## HfGe, (001)-oriented film, thickness of about 10 Å, with substitution of the outermost Ge by Si
r²SCAN results
D(E) averaged from about 0.2 eV below to about 0.2 eV above E_F: 0.271 states/eV per atom

## tetragonal Al3CuRu2 in P4/mmm, (101)-oriented surface, d_slab = 11.4 Å
r2SCAN+SOC results
D(E) averaged from about 0.2 eV below to about 0.2 eV above E_F: 0.399 states/eV per atom

## hexagonal GaIr3Y2 in P6_3/mmc, (10-10)-oriented surface, d_slab = 14.2 Å
r²SCAN results
D(E) averaged from about 0.2 eV below to about 0.2 eV above E_F: 0.615 states/eV per atom

## CuPdSr3, (010)-oriented film, ~8 Å thick, indexed on the ordered crystal's axes, outermost Sr replaced by Na
optB88-vdW results
D(E) averaged from about 0.2 eV below to about 0.2 eV above E_F: 0.507 states/eV per atom